ZrV2CN2 (P3m1) by PET-OMat-S (machine-learned potential) → formation energy -0.98 eV/atom
alpha-Al2S3 by MACE-MPA-0 (machine-learned potential) → formation energy -1.07 eV/atom [experimental value: formation enthalpy -724 kJ/mol (single crystal, 298 K)]
tetragonal Bi2Th (P4/nmm) by r²SCAN → formation energy -0.67 eV/atom
orthorhombic WTi2Ge6 (C222) by PET-MAD-S 1.6 (machine-learned potential) → formation energy -0.22 eV/atom
GdB12 (Fm-3m) by PBEsol → formation energy -0.26 eV/atom
orthorhombic Mg6SiSnGe (Imm2) by PBE (remark: doubtful: it includes the strain energy of another functional's geometry) → formation energy -0.19 eV/atom
monoclinic Sb2S3 (C2/m) by MACE-MPA-0 (machine-learned potential) (remark: doubtful: it includes the strain energy of another functional's geometry) → formation energy -0.19 eV/atom [experimental value: Sb2S3 (Pnma): formation enthalpy -36 kcal/mol (298 K)]
tetragonal NiRuHf2 (P4/mmm) by PBE → formation energy -0.59 eV/atom
orthorhombic AuK2Sb (Cmcm) by PBEsol (remark: doubtful: it includes the strain energy of another functional's geometry) → formation energy -0.46 eV/atom
tetragonal Ba6SiGeO10 (I-42m) by vdW-DF (remark: doubtful: it includes the strain energy of another functional's geometry) → formation energy -2.88 eV/atom
tetragonal Na2HF (P4/mmm) by PBEsol+D3(BJ) (remark: doubtful: it includes the strain energy of another functional's geometry) → formation energy -1.52 eV/atom
wulfenite (MoPbO4) by PBE (remark: doubtful: it includes the strain energy of another functional's geometry) → formation energy -1.87 eV/atom [experimental value: formation enthalpy -1051.9 kJ/mol, or -1.817 eV/atom (wulfenite, 298.15 K)]
trigonal SnCdSb2 (P3m1) by PET-OMat-S (machine-learned potential) → formation energy 0.01 eV/atom
rhombohedral ZnGe2SiTe2 (R3m), two-dimensional structure, 1-layer-thick film by PBE+D3(BJ) → formation energy 0.15 eV/atom
orthorhombic TaCu3Se2S2 (Cmm2) by r²SCAN → formation energy -0.67 eV/atom
rhombohedral GeSb2Te4 (R3m), two-dimensional structure, 1-layer-thick film by LDA → formation energy -0.06 eV/atom
monoclinic ordered FeGe0.5Si0.5 (P2_1) by SevenNet-0 (machine-learned potential) → formation energy -0.35 eV/atom
orthorhombic BaCsI3 (Pnma) by PBEsol (remark: doubtful: a label or description may not fit the structure that was computed) → formation energy -1.92 eV/atom
monoclinic Ag2Mo3 (C2/m) by rev-vdW-DF2 (remark: doubtful: it includes the strain energy of another functional's geometry) → formation energy 0.50 eV/atom
monoclinic Ag2Co2Si3Ge (Pm) by r2SCAN+rVV10 (remark: doubtful: it includes the strain energy of another functional's geometry) → formation energy 0.01 eV/atom
trigonal Mg3P2 (P-3m1) by PBEsol → formation energy -0.65 eV/atom [experimental value: Mg3P2 (Ia-3): formation enthalpy -464 kJ/mol (298 K)]
Y2In2Al3GaO12 (R3) by r²SCAN (remark: doubtful: it includes the strain energy of another functional's geometry) → formation energy -2.79 eV/atom
monoclinic PtSnSe4 (P2/m), two-dimensional structure, 1-layer-thick film by rev-vdW-DF2 → formation energy -0.28 eV/atom
NiAs-type VP by PBEsol → formation energy -0.91 eV/atom [experimental value: formation enthalpy -255.2 kJ/mol (298 K, relative to red phosphorus)]